* RuCo2Ni (Pmm2), point defect Al_Co (next to 6 Co, 2 Ni and 4 Ru), 1/16 substitution: GGA-PBEsol substitution energy E_sub -1.01 eV